Computed values

Calculations on As2B4BiN (I-4) with HSE06 yield a calculated band gap of 1.2 eV.
Calculations on O3S (P21/c) with r²SCAN+D3(BJ)+SOC yield a calculated band gap of 6.2 eV.